When gaseous SiH2(OH2)⁺ (doublet, cation of: aquadihydridosilicon) is calculated with ωB97X-D3(BJ), the zero-point energy is 1.106 eV, the lowest harmonic wavenumber is 151 cm-1 and the highest harmonic wavenumber is 3804 cm-1.